First-principles data

## monoclinic Ta2Ge3 (C2/m)
MACE-MPA-0 (machine-learned potential) results
Hill-averaged shear modulus GH: 77.43 GPa
VRH Young's modulus: 204.0 GPa
Poisson's ratio (Hill): 0.318
speed of sound (longitudinal, polycrystalline): 5.006 km/s
polycrystalline shear wave velocity: 2.588 km/s
elastic Debye temperature θD: 337.8 K

## rhombohedral Ti3NiS6 (R-3), -0.8% biaxial strain in the (0001) plane
BEEF-vdW results
density of states N(E) averaged over approximately EF ± 0.2 eV: 0.389 states/eV per atom
elastic strain energy: 1.359 meV/atom
mean in-plane normal stress in the tension-positive convention: -1.411 GPa

## tetragonal KLaSn2O6 (I-42m), -1% biaxial strain in the (001) plane
r2SCAN results
electron effective mass: 0.34 m₀

## orthorhombic SnPbGe4Si10 (Amm2), +0.75% biaxial strain in the (010) plane
PBEsol results
elastic strain energy: 1.265 meV/atom
mean in-plane normal stress in the tension-positive convention: 1.259 GPa

## monoclinic Hf2N2O (C2/m), -2% biaxial strain in the (001) plane
MS2 results
computed smallest direct gap: 2.271 eV

## rhombohedral Mg3WO6 (R3)
optB88-vdW results
heat of formation: -2.88 eV per atom

## murdochite-type Mg6MnO8
LDA results
net magnetization: 0.20 μ_B/atom

## monoclinic In2PbCl2Br2 (C2/m)
r²SCAN+rVV10 results
electron effective mass: 0.68 m₀

## monoclinic Hg2Al3GaTe8 (C2)
PBEsol results
average volume per atom: 31.6 A^3/atom

## hexagonal InAl2C (P63/mmc), at 2 GPa
PBEsol+D3(BJ) results
average volume per atom: 14.0 A^3/atom

## tetragonal USbBi (P4/nmm), +3.6% biaxial strain in the (001) plane
PBEsol results
average volume per atom: 28.7 A^3/atom

## monoclinic CdI3 (C2)
HSE06 results
computed bandgap: 2.80 eV